With DFT-HSE06, we obtain for wurtzite aluminium antimonide a calculated band gap Eg of 1.6 eV. In the lab, AlSb (sphalerite, F-43m) shows a band gap of 1.58 eV (300 K, indirect).